[harmonic transition-state theory on r2SCAN+rVV10//rev-vdW-DF2] dissociation of adsorbed CH3CHCH2 into CH3CHCH* and H* on Al-terminated Ni2Al3(10-11) (remark: the same calculation in rev-vdW-DF2 missed its lab check on barriers): 200 °C forward rate constant, log10(k/s⁻¹) = 0.7, 300 °C forward rate constant, log10(k/s⁻¹) = 3.0, 400 °C forward rate constant, log10(k/s⁻¹) = 4.6, base-10 logarithm of the per-site reverse rate constant in s⁻¹ at 300 °C and unit coverages = 5.0, log10 of the fraction of gas-phase collisions with the surface that lead to reaction at 300 °C = -0.4
[r2SCAN on r2SCAN+rVV10 geometries] bare θ-TaN(0001), ending in Ta, reacted MoF6 (split into F4Mo (on Ta) and 2 × F (on Ta)), coverage 1.12 per nm² (remark: the surface is metastable, as it has a lower form; other products may be lower): work function of the adsorbate-covered surface = 5.30 eV
[r2SCAN+rVV10] tetragonal ordered Mg0.5Zn0.5Se in P-4m2, oxygen interstitial (O_i), an ordered alloy: net atomic charge of O from Bader analysis, defect charge state +1 = -1.28 e, net atomic charge of O from Bader analysis, defect charge state 0 = -1.32 e, net atomic charge of O from Bader analysis, defect charge state -2 = -1.51 e
[HSE06 on r2SCAN geometries] amorphous In-Ga-Zn oxide (In:Ga:Zn = 5:1:3), In atom (bonded to 6 O; to 5 O without the defect; 3.89 Å from the defect) at an O vacancy holding two H (charge +2; as one H on metal and a hydroxyl; the missing O was bonded to 2 In and 2 Zn; nearest metals In at 1.9 Å, Zn at 2.1 Å, Zn at 2.2 Å, In at 2.6 Å and Zn at 3.7 Å) (remark: such values missed their lab check, which had only other elements; a learned potential made the glass): quadrupole coupling constant C_Q of ¹¹⁵In = 365 MHz
[r2SCAN-D4//ωB97X-D3(BJ)] silyl-transfer reaction Ti(CH3)Cl3 + SiH2Cl2 → Ti(SiHCl2)Cl3 + CH4 in the gas phase (remark: not checked against measurements): ΔH‡ (298 K, singlet path, vs. separated reactants) = 97.4 kJ/mol
[r2SCAN meta-GGA] diamond-cubic Ge in Fd-3m, Nb on Ge's site, neutral, 1 unpaired electron, Nb relaxed off the site, like an interstitial beside a vacancy (remark: rough, as its electronic state depends on the k-points): distance r(Nb–Ge) to the 5th nearest Ge (counting atoms neighbouring Nb or its site before relaxation) = 2.69 Å, longitudinal spring constant between niobium and its 5th nearest germanium atom among the neighbors of its relaxed and initial positions = 4.4 eV/Å², distance r(Nb–Ge) to the 6th nearest Ge (counting atoms neighbouring Nb or its site before relaxation) = 2.72 Å, longitudinal spring constant between niobium and its 6th nearest germanium atom among the neighbors of its relaxed and initial positions = 2.9 eV/Å², distance r(Nb–Ge) to the 7th nearest Ge (counting atoms neighbouring Nb or its site before relaxation) = 2.95 Å, longitudinal spring constant between niobium and its 7th nearest germanium atom among the neighbors of its relaxed and initial positions = 1.8 eV/Å²
[rev-vdW-DF2] bare Rh(111), band of the C-H stretch of CH bonded to two C and Rh (the higher in wavenumber of 2 such; 4 modes per cell) at the reacting site after the step RuCp2 → Ru(C5H5)* + C5H5*, 1.0 nm² cell (remark: the product may have lower forms): average interatomic distance in the bonds that stretch = 1.093 Å
[HSE06 hybrid DFT] cubic La2O3 in Ia-3, interstitial F (remark: a lower state may be missing; the guest may have taken a host atom's site; this method missed its lab check): upper limit of the stable charge-state range = 1 e